r2SCAN meta-GGA gives Cu GB diffusion in fcc Al (along the Σ7 (321)[-111] symmetric tilt GB) (remark: this method missed its lab check) an E_m of the Cu–vacancy complex on Al sites, ∥ [-111] of 0.86 eV, an E_m of the Cu–vacancy complex on Al sites, ∥ [1-45] of 0.91 eV, a barrier to copper migration by an interstitial or interstitialcy mechanism along [-111] of 0.98 eV and a barrier to copper migration by an interstitial or interstitialcy mechanism along [1-45] of 0.98 eV.
r²SCAN+rVV10 predicts that the band of the scissor of NH2 bonded to Si (7 modes per cell) at the reacting site before the step N-H* + MoF6 → N-MoF5* + HF on β-Si3N4(0001) with 6.0 NH2 and 6.0 NH per nm² (1.5 nm² cell) (remark: such values missed their lab check in r2SCAN+rVV10) has an intensity-weighted average harmonic wavenumber of 1533 cm⁻¹ and a harmonic wavenumber with deuterium substituted for hydrogen of 1148 cm⁻¹.
rev-vdW-DF2 predicts that AlH(CH2CHCH2)* dissociation into AlH* and CH2CHCH2* on the Al/Co-terminated CoAl(110) surface (remark: this method missed its lab check; the barrier may be too low, as DFT didn't follow the whole path) has an activation energy from the adsorbed reactant of 0.96 eV.
HSE06 hybrid DFT gives a B dopant on a C site neighboring the C vacancy (BC–VC) in 4H-SiC (4H polytype, charge 0, spin 1/2, on the quasi-cubic site of C and the quasi-cubic site of C, about C1 symmetry, nucleus: Si with 3 C at 1.85 to 1.91 Å, with the most spin) (remark: the isotropic part lacks core polarization) an isotropic hyperfine constant a(²⁹Si) of -176 MHz and a b(²⁹Si) (A∥ = a + 2b) of -24.1 MHz.
r²SCAN-D4//ωB97X-D3(BJ) gives the gas-phase ion-pair formation e⁻ + CH2tBu → tBu⁺ + CH2⁻ + e⁻ (parent molecule: neopentyl radical) (remark: not checked against measurements) a thermochemical threshold at 0 K of 9.96 eV.
LAK predicts that La7Ir3 (space group P6_3mc) (cell and coordinates from the r²SCAN meta-GGA) has a ⟨v_F⟩ of 2.28 ×10⁵ m/s.
LDA on r²SCAN+rVV10 geometries predicts that a free-standing (011) slab of monoclinic (P21/c) Hf0.5Zr0.5O2 with 8 cation layers (ordered in alternate Hf and Zr planes, both in-plane lattice constants strained by +3%, zero adsorbate coverage) (remark: not checked against measurements) has a surface formation energy (mean of both faces, relative to the equally strained crystal) of 1.61 J/m², an energy with respect to strain-free monoclinic bulk (P21/c) of 592.6 meV per cation, a parent-crystal energy at the film's strain, referenced to the bulk monoclinic P21/c phase at zero strain of 90.7 meV per cation and an absolute electrostatic potential energy difference between the vacuum regions on either side of the slab of 0.06 eV.
ωB97X-D3(BJ) gives gaseous GeEtCl (name: chloro(ethyl)germanium) a zero-point vibrational energy of 1.791 eV.
rev-vdW-DF2 predicts that atomic I adsorbed on Cu(111) has an adsorption zero-point energy difference, adsorbed minus free state of 0.01 eV, a Bader charge on the adsorbate (net) of -0.25 e, an adsorbate-induced work function change, one adsorbate per 0.9 nm² of -0.12 eV and an upper end of the adsorbate's harmonic vibrational spectrum of 110 cm⁻¹.
transition-state theory on r²SCAN+rVV10 predicts that the reaction SiMe2(NMe2)2 → C6H17N2Si* + H* (by C-H scission, on the surface's metal atoms; SiMe2(NMe2)2 = bis(dimethylamino)dimethylsilane) on clean TiN (100) facet (supercell area 1.16 nm², p_gas = 10 Pa) (remark: this method missed its lab check on sticking probabilities; with estimated vibrations) has a log10(A / s⁻¹) for the reaction from the adsorbed state at 250 °C of 11.1 and a log10 of the surface reaction rate constant relative to the adsorbed state, k in s⁻¹, T = 250 °C of -3.2.
HSE06 on r²SCAN geometries predicts that a Zn atom (neighbours O at 1.89 and 1.99 Å; H at 1.57 Å; nearest metal Zn at 2.94 Å; 1.57 Å from the defect) at an O vacancy holding one H (charge +1; as H on metal; the missing O was bonded to 1 Ga and 2 Zn; nearest metals Zn at 1.8 Å, Zn at 2.6 Å, Ga at 3.5 Å, Zn at 3.6 Å and Zn at 3.6 Å) in glassy InGaZnO4 (remark: such values missed their lab check; a learned potential made the glass; includes a lasting rearrangement of the glass) has a ⁶⁷Zn C_Q of 54.5 MHz and a quadrupolar asymmetry parameter η_Q of 0.56.
r²SCAN + T-matrix and Boltzmann transport gives a C dopant on an O site (CO) in α-Al2O3 (q = -2, w/o free-carrier scattering, directional avg.) (remark: this method missed its lab check on dopants that give free carriers; the defect's scattering is probably a little low; the change in the bonds probably reaches beyond the atoms calculated) a 300 K lattice thermal conductivity at a defect density of 1E17 cm-3 of 39.5 W/(m K), a lattice thermal conductivity at room temperature for a defect concentration of 1 × 10¹⁸ cm⁻³ of 39.4 W/(m K), a κ_L at room temperature with 1 × 10¹⁹ defects/cm³ of 38.8 W/(m K), a phonon thermal conductivity at room temperature and a defect density of 1 × 10²⁰ cm⁻³ of 34.0 W/(m K) and a κ_ph (T = 300 K, n_def = 1 × 10²¹ cm⁻³) of 21.5 W/(m K).
LDA + Kubo-Greenwood on PBEsol geometries predicts that randomly placed Zr atoms on Al sites in Al3Zr (space group Pm-3m) (5.8 per 100 lattice sites, or 8% of the Al sites, atoms at rest, averaged over directions) (remark: not checked against measurements) has a ρ_0 of 100 micro-ohm cm and a specific residual resistivity of the defects ρ_0/c of 17 μΩ cm per % of sites.
rev-vdW-DF2 gives Al(CH3)2Cl* → Al(CH3)2* + Cl* on Mo(111) a d(Al–Cl) at the transition state for the bond being cleaved of 2.68 Å, an imaginary frequency of the transition state (magnitude, rigid slab) of 50 cm⁻¹, a net charge on the adsorbate at the saddle point (Bader partitioning) of -0.38 e and an E_ZPE(TS) − E_ZPE(IS) of 0.00 eV.
HSE06 hybrid DFT predicts that one N atom replacing one O atom in amorphous In-Zn oxide (In:Zn atomic ratio 1:5) (O site with Zn–O = 1.94 Å and In–O = 2.09, 2.25 Å before defect formation, E_F = E_CBM, chemical potentials from ½N2 and ½O2) (remark: a learned potential made the glass; not checked against measurements, and a related check on crystals missed; one site in one model; may include the glass's own relaxation) has an E_f (q = +1) of 4.50 eV and an E_f (q = -1) of 3.90 eV.
CCSD(T)//ωB97X-D3(BJ) predicts that the gas-phase dissociative ionization e⁻ + BaMe2 → BaMe + CH3⁺ + 2 e⁻ (remark: not checked against measurements) has a thermochemical threshold at 0 K of 11.81 eV.
r²SCAN+rVV10 gives the reaction SiH2* → SiH* + H* (decomposition of an adsorbed fragment; the group's H moves to a surface Si atom that is two bonds from its site) bridging the two atoms of one dimer (Si and Si) on Si(001)-2×1 surface with a single subsurface P atom beneath the reactive site, otherwise clean (2.36 nm² simulation cell) a d(H–Si) at the TS (bond formed) of 1.79 Å, a TS bond length of the Si–H bond that is cleaved of 1.74 Å and a lower bound on ν_imag at the transition state of 574 cm⁻¹.
r²SCAN with HSE06 band edges predicts that O in an interstitial position (O_i) in GaN (remark: a lower state may be missing; the host's gap may be too narrow) has an E(+1/0) - E_VBM of 1.17 eV, an E_CBM - E(+1/0) of 2.04 eV, an E(0/-2) - E_VBM of 2.68 eV and an E_CBM - E(0/-2) of 0.53 eV.
r²SCAN on HSE06 geometries gives a P dopant on an O site (PO) in monoclinic HfO2 (charge +2, spin 1/2, on the O site with 3 Hf at a mean 2.08 Å, about C1 symmetry, nucleus: P with 1 O at 1.69 Å and 3 Hf at 2.50 to 2.82 Å, part of the defect and with the most spin) (remark: this charge is never the stable one) a Voronoi spin population of the atom of 0.551 electrons.
optB88-vdW//rev-vdW-DF2 predicts that an adlayer of CH3C on Ru(10-11) (0.93 nm² cell) (remark: a forced packing, past saturation) has a mean energy of formation per adsorbate from CH4(g) and H2(g) at 11.9 per nm² of 1.76 eV.
GGA-PBEsol gives the (221)[1-10] STGB in rutile TiO2 (remark: from thin grains and few k-points, so it can be tenths of an eV off; the two grains' band edges are offset, which narrows the gap; may depend on the cell's size) a topmost occupied level with respect to the bulk VBM of -0.18 eV and an energy of the lowest empty state relative to the bulk conduction-band edge of 0.11 eV.
RPBE//rev-vdW-DF2 predicts that surface decomposition of CH4* to CH3* + H* on the Si termination of tetragonal-phase WSi2(112) has an activation energy from the adsorbed reactant of 1.57 eV and an E_TS relative to the gas-phase reactant of 1.64 eV.
rev-vdW-DF2 gives the reaction Si3H8* → SiH3SiH2* + SiH3* on Si-terminated tetragonal MoSi2(112) precovered with 12.1 O per nm² (1.24 nm² cell) (remark: this method missed its lab check on clean surfaces' barriers; the layer has a lower arrangement that the search missed; the surface itself rearranges; may include a further rebuilding of the surface; a lower path, on which other bonds change too, may exist; only an estimate, as no saddle converged; it binds differently on the clean surface) a difference in gas-referenced transition-state energy between the covered and clean surfaces (covered − clean) of 0.47 eV.
a collision-limit estimate on PBE0-D3(BJ) with Lindemann falloff gives the gas-phase reaction Hacac → CH3C(OH)CHCO + CH3 (Hacac: acetylacetone (enol)) (remark: not checked against measurements) a common logarithm of an upper bound to k in s⁻¹ at 300 °C, N2 bath gas at 100 Pa of -15.3.